First-principles data

Calculations on chromium silicon tritelluride [R$\bar{3}$, rhombohedral] (transition: Curie) with PBE linear response, mean field yield a mean-field Curie temperature from linear-response theory of 130 K.